First-principles data

Formula; Symmetry; Method; Average volume per atom [A^3/atom]
Ta5Se4; #87; DFT (r2SCAN); 18.5